Simulation summary

melt-quenched amorphous IWO (In:W = 80:20) | DFT (r2SCAN) (remark: a learned potential made the glass) | static dielectric constant 14.9
melt-quenched amorphous SiBON (30.5 at.% Si, 9.1 at.% B, 32 at.% O and 28.4 at.% N) | r²SCAN+rVV10 (remark: a learned potential made the glass) | density 2.472 g/cm³ | Young's modulus 124 GPa | mean coordination of the cations 3.76 | mean bond length 1.642 Å | formation energy -1.87 eV/atom
melt-quenched amorphous Se-Si-Ga-As (36 at.% Si, 9 at.% Ga and 6 at.% As, balance Se) | DFT (r2SCAN) (remark: a learned potential made the glass) | static dielectric constant 8.79
amorphous Si52La35Ti13 oxide | r²SCAN+rVV10 (remark: a learned potential made the glass) | density 4.211 g/cm³ | Young's modulus 83.8 GPa | mean coordination of the cations 5.38 | mean bond length 2.100 Å | formation energy -3.32 eV/atom
melt-quenched amorphous silicon boron aluminum oxide (Si0.58B0.34Al0.08O1.79) | DFT (r2SCAN) (remark: a learned potential made the glass) | static dielectric constant 4.02
melt-quenched amorphous S-Sb-Ge (24 at.% Sb and 13 at.% Ge, balance S) | a learned potential | density 3.415 g/cm³ | number density 34.94 atoms/nm³ | mean coordination 2.528
melt-quenched amorphous SiMgON (25.4 at.% Si, 16.2 at.% Mg, 40.8 at.% O and 17.5 at.% N) | DFT (r2SCAN) (remark: a learned potential made the glass) | static dielectric constant 7.90
amorphous Ga9Se91 | r²SCAN with HSE06's shift (remark: a learned potential made the glass) | refractive index at 1550 nm 2.642
amorphous Zn72W15Ge13 oxide | r²SCAN+rVV10 (remark: a learned potential made the glass) | density 5.763 g/cm³ | Young's modulus 73.3 GPa | mean coordination of the cations 4.42 | mean bond length 1.936 Å | formation energy -1.78 eV/atom
amorphous N38Si32H30 at 2.687 g/cm³ | r²SCAN with HSE06's shift (remark: a learned potential made the glass; this method failed a lab check: refractive index) | refractive index at 633 nm 2.078
melt-quenched amorphous silicon magnesium aluminum oxide (Si0.56Mg0.36Al0.08O1.6) | r²SCAN with HSE06's shift (remark: a learned potential made the glass) | calculated Tauc gap 6.13 eV | refractive index at 633 nm 1.555
melt-quenched amorphous hafnium yttrium silicon oxide (Hf0.6Y0.34Si0.06O1.83) | r²SCAN+rVV10 (remark: a learned potential made the glass) | density 7.764 g/cm³ | Young's modulus 138 GPa | mean coordination of the cations 6.43 | mean bond length 2.166 Å | formation energy -3.75 eV/atom
melt-quenched amorphous gallium germanium oxide (Ga0.7Ge0.3O1.65) | r²SCAN+rVV10 (remark: a learned potential made the glass) | density 4.936 g/cm³ | Young's modulus 101 GPa | mean coordination of the cations 4.63 | mean bond length 1.872 Å | formation energy -1.89 eV/atom
melt-quenched amorphous Te-Ge-S (19 at.% Ge and 9 at.% S, balance Te) | r²SCAN+rVV10 (remark: a learned potential made the glass) | density 5.162 g/cm³ | Young's modulus 16.7 GPa | mean coordination 2.49 | mean bond length 2.655 Å | formation energy 0.0376 eV/atom
melt-quenched amorphous zinc gallium indium germanium oxide (Zn0.28Ga0.26In0.26Ge0.2O1.46) | DFT (r2SCAN) (remark: a learned potential made the glass) | static dielectric constant 12.7
melt-quenched amorphous Ge-S-Se (27 at.% S and 24 at.% Se, balance Ge) | r²SCAN with HSE06's shift (remark: a learned potential made the glass; this method failed a lab check: Tauc gap, between like materials) | calculated Tauc gap 1.07 eV
a-Ni-B-Ti (38 at.% B and 12 at.% Ti, balance Ni) | DFT (r2SCAN) (remark: a learned potential made the glass) | density 6.941 g/cm³ | mean coordination 11.4 | mean bond length 2.351 Å | formation energy -0.287 eV/atom
a-Co-B-Ni-Fe (24 at.% B, 20 at.% Ni and 19 at.% Fe, balance Co) | DFT (r2SCAN) (remark: a learned potential made the glass) | density 7.986 g/cm³ | mean coordination 12.0 | mean bond length 2.394 Å | formation energy -0.0183 eV/atom
amorphous Ta62Ti38 oxide | DFT (r2SCAN) (remark: a learned potential made the glass) | static dielectric constant 22.2
melt-quenched amorphous hafnium silicon aluminum oxide (Hf0.43Si0.39Al0.18O1.91) | r²SCAN+rVV10 (remark: a learned potential made the glass) | density 5.478 g/cm³ | Young's modulus 106 GPa | mean coordination of the cations 4.97 | mean bond length 1.903 Å | formation energy -3.30 eV/atom
melt-quenched amorphous SiBMgON (19.6 at.% Si, 10.6 at.% B, 9 at.% Mg, 54.8 at.% O and 6.1 at.% N) | r²SCAN with HSE06's shift (remark: a learned potential made the glass) | calculated Tauc gap 6.05 eV | refractive index at 633 nm 1.569
melt-quenched amorphous SiCaAlON (21.8 at.% Si, 12.8 at.% Ca, 8.1 at.% Al, 34.3 at.% O and 22.9 at.% N) | r²SCAN+rVV10 (remark: a learned potential made the glass) | density 2.922 g/cm³ | Young's modulus 119 GPa | mean coordination of the cations 4.72 | mean bond length 2.013 Å | formation energy -2.38 eV/atom
melt-quenched amorphous SiLaAlYON (24.7 at.% Si, 6.8 at.% La, 6.4 at.% Al, 2 at.% Y, 36.1 at.% O and 24.1 at.% N) | r²SCAN+rVV10 (remark: a learned potential made the glass) | density 3.786 g/cm³ | Young's modulus 124 GPa | mean coordination of the cations 4.72 | mean bond length 1.992 Å | formation energy -2.41 eV/atom
melt-quenched amorphous silicon boron aluminum oxide (Si0.5B0.43Al0.07O1.75) | DFT (r2SCAN) (remark: a learned potential made the glass) | static dielectric constant 3.63